Formula	System	Functional	Remark	Result
amorphous Al2O3 with 7.2 OH groups/nm²	N atom (in C11H24N3Zr; bonded to H, 2 C and Zr; donating an H bond to O) of reacted ZrCp(NMe2)3 (turned into C11H24N3Zr (with H from the slab, on O)), coverage 0.45 per nm²	HSE06 ΔSCF on r2SCAN+rVV10 geometries	not checked against measurements; one small patch, and a learned potential made the glass; the surface is metastable, as it has a lower form; other products may be lower	ΔBE N 1s vs. isolated ZrCp(NMe2)3 molecule (N bonded to 2 C and Zr, 3-atom average) 2.09 eV
amorphous In-Ga oxide (In:Ga = 1:5)	O atom (bonded to 2 In and 2 Ga; 3.53 Å from the defect) at an O vacancy (charge +2; the missing O was bonded to 1 In and 2 Ga; nearest metals Ga at 1.9 Å, In at 2.2 Å, Ga at 2.3 Å, Ga at 3.2 Å and Ga at 3.3 Å)	HSE06 on r2SCAN geometries	such values missed their lab check; a learned potential made the glass	C_Q (e²qQ/h) of ¹⁷O 3.30 MHz